When a La2Ni3 contact to AlN (10-10) is calculated with r²SCAN, the γ_int is 1.31 J m⁻².
We ran r²SCAN on a Be contact to Si (111) and found that its γ_int is 1.28 J m⁻².
When a LaZn4 contact to SiGe (100) is calculated with r²SCAN, the γ_int is 0.32 J m⁻².
When a VP4 contact to ZnO (0001) is calculated with r²SCAN, the γ_int is 1.07 J m⁻².
We ran r²SCAN on a VIr contact to β-Ga2O3 (010) and found that its γ_int is 1.79 J m⁻².
We ran r²SCAN on a V contact to GaAs (110) and found that its γ_int is 0.25 J m⁻².
When a VPt contact to CdZnTe2 (001) is calculated with r²SCAN, the γ_int is 0.94 J m⁻².
When a TiAl contact to AlGaN2 (0001) is calculated with r²SCAN, the γ_int is -0.09 J m⁻².
When YZn on ZnS(001) is calculated with r²SCAN, the γ_int is -1.44 J m⁻².
We ran r²SCAN on Co2Si on GaN(0001) and found that its γ_int is 2.22 J m⁻².
When a LaGe contact to GaN (10-10) is calculated with r²SCAN, the γ_int is 0.78 J m⁻².
When a TiGa3 contact to β-Ga2O3 (-201) is calculated with r²SCAN, the γ_int is 0.59 J m⁻².
We ran r²SCAN on a MoNi4 contact to InAs (110) and found that its γ_int is 0.93 J m⁻².
When TaIr3 on GaN(000-1) is calculated with r²SCAN, the γ_int is 1.82 J m⁻².
When Gd3Si5 on GaN(0001) is calculated with r²SCAN, the γ_int is 0.34 J m⁻².
We ran r²SCAN on an IrGa contact to In2AsP (001) and found that its γ_int is 0.85 J m⁻².